Computed values

Crystal; Symmetry; System; Functional; Result; experimental value
triclinic CoLiBr2Cl; #2; -; r2SCAN+U; theoretical density 3.93 g/cm3; -
orthorhombic GaPd7Mn13; #44; -; r2SCAN; "theoretical density 8.21 g/cm3; E_compound − E_competing phases 22 meV atom⁻¹; cohesion energy 3.87 eV per atom; density of states at the Fermi energy 0.53 per eV per atom"; -
tetragonal aluminum trifluoride; #92; -; r2SCAN; "theoretical density 2.81 g/cm3; E_compound − E_competing phases 230 meV atom⁻¹; cohesion energy 5.20 eV per atom"; AlF3 (R-3c): density = 3.07 g/cm³ (288 to 298 K), cohesive energy = 2067.5 kJ/mol, or 5.3571 eV per atom (298 K, enthalpy of atomisation at 298.15 K)
triclinic Sn2Cu2O5; #1; -; r2SCAN+rVV10; "theoretical density 6.81 g/cm3; E_compound − E_competing phases 65 meV atom⁻¹; cohesion energy 4.69 eV per atom; density of states at the Fermi energy 0.04 per eV per atom"; -
SnSi; F-43m; no spin; r2SCAN+rVV10; "theoretical density 4.52 g/cm3; cohesion energy 4.00 eV per atom"; -
monoclinic Fe2O5As; #13; -; r2SCAN+U; "theoretical density 4.58 g/cm3; E_compound − E_competing phases 33 meV atom⁻¹"; -
monoclinic LiAlSe2O8; #5; -; r2SCAN; "theoretical density 3.02 g/cm3; cohesion energy 4.16 eV per atom"; -
monoclinic Al2Au5SrAs; #11; -; r2SCAN; "theoretical density 11.09 g/cm3; E_compound − E_competing phases 44 meV atom⁻¹; cohesion energy 3.74 eV per atom; density of states at the Fermi energy 0.21 per eV per atom"; -
tetragonal FeMgCuO3; #129; -; r2SCAN+U; "theoretical density 5.49 g/cm3; E_compound − E_competing phases 180 meV atom⁻¹; density of states at the Fermi energy 0.42 per eV per atom"; -
Cu4HfO4; P-3m1; -; r2SCAN; "theoretical density 7.00 g/cm3; E_compound − E_competing phases 309 meV atom⁻¹; cohesion energy 5.00 eV per atom; density of states at the Fermi energy 0.42 per eV per atom"; -
orthorhombic PdNi4Co4; #63; -; r2SCAN; "theoretical density 9.55 g/cm3; E_compound − E_competing phases 42 meV atom⁻¹; cohesion energy 4.61 eV per atom; density of states at the Fermi energy 0.62 per eV per atom"; -
cubic InCu3; #221; -; r2SCAN; "theoretical density 9.18 g/cm3; cohesion energy 3.50 eV per atom; density of states at the Fermi energy 0.276 per eV per atom"; -
tetragonal Mn2ThB2; #139; -; r2SCAN; "theoretical density 8.83 g/cm3; E_compound − E_competing phases 70 meV atom⁻¹; cohesion energy 5.26 eV per atom; density of states at the Fermi energy 0.39 per eV per atom"; -
triclinic Ga2SrBaSe5; #2; -; r2SCAN; "theoretical density 4.59 g/cm3; E_compound − E_competing phases 62 meV atom⁻¹; cohesion energy 3.93 eV per atom"; -
rhombohedral calcium nitride; #166; -; r2SCAN; "theoretical density 2.24 g/cm3; cohesion energy 3.78 eV per atom; density of states at the Fermi energy 0.532 per eV per atom"; Ca3N2 (cubic, Ia-3): density = 2.67 g/cm³ (298 K)
TaBeB; P63/mmc; -; r2SCAN; "theoretical density 11.26 g/cm3; E_compound − E_competing phases 18 meV atom⁻¹; cohesion energy 6.69 eV per atom; density of states at the Fermi energy 0.08 per eV per atom"; -
tetragonal NiCa2N2; #139; -; r2SCAN; "theoretical density 3.63 g/cm3; cohesion energy 4.53 eV per atom"; -
SnGeS3; P21/m; -; r2SCAN+rVV10; "theoretical density 3.97 g/cm3; E_compound − E_competing phases 36 meV atom⁻¹; cohesion energy 3.75 eV per atom"; SnGeS3 (monoclinic, P21/c): density = 3.879 g/cm³ (calculated from X-ray cell)
triclinic SnGe5Si; #2; -; r2SCAN; "theoretical density 5.06 g/cm3; E_compound − E_competing phases 32 meV atom⁻¹; cohesion energy 3.87 eV per atom"; -
triclinic NbNi2O5; #2; -; r2SCAN+U; "theoretical density 5.34 g/cm3; E_compound − E_competing phases 150 meV atom⁻¹"; -
B2 CoHf; #221; -; r2SCAN; "theoretical density 12.39 g/cm3; cohesion energy 5.96 eV per atom; density of states at the Fermi energy 0.378 per eV per atom"; -
rhombohedral ErEuCe3N5; #160; -; r2SCAN; "theoretical density 8.46 g/cm3; E_compound − E_competing phases 18 meV atom⁻¹; density of states at the Fermi energy 0.69 per eV per atom"; -
orthorhombic Mn12V8C5; #47; -; r2SCAN; "theoretical density 6.10 g/cm3; E_compound − E_competing phases 83 meV atom⁻¹; cohesion energy 4.81 eV per atom; density of states at the Fermi energy 0.49 per eV per atom"; -
body-centered tetragonal zinc(II) oxide; -; -; r2SCAN; "theoretical density 5.47 g/cm3; cohesion energy 3.76 eV per atom"; "ZnO (P63mc): cohesive energy = 174 kcal/mol (four-coordinate structure); ZnO (phase not stated): density = 5.68 g/cm³ (single crystal, hexagonal, class 6mm)"